Computed values

Compound; Symmetry; System; Theory; Remark; Result
a single Pd adatom on Mo(110); -; -; r2SCAN+rVV10; this method missed its lab check on metal adatoms; energy of adsorption from the free atom (negative for stable adsorption) -4.820 eV
Zn2SnO4; P4122; Y on Zn's site, on the 4c site with 4 O neighbours at a mean 1.99 Å, with the pure elements as reservoirs; r2SCAN with HSE06 band edges; not checked against measurements; "energy of defect formation with the Fermi level at the gap centre -5.55 eV; thermodynamically stable charge state at EF = E_VBM + Eg/2 1 e"
otherwise H-covered 4H-SiC(11-20); -; "reaction C2H5* → H* + C2H4(g) (β-hydride elimination; the group's β H atom goes to the Si atom that bore the alkyl) at two bonded surface atoms (Si-C2H5 and C-H), 1.07 nm² cell"; r2SCAN+rVV10; -; length of the newly formed H-Si bond in the product 1.49 angstrom
F-43m 3C-SiC with As impurities filling 3.12% of the Si sites (N_As = 1.5×10²¹ cm⁻³); -; neutral dopants arranged periodically, fixed undoped r2SCAN cell, without spin-orbit interaction; LAK on r2SCAN geometries; not checked against measurements; EF − EC (undoped host with the same number of electrons in jellium) 0.631 eV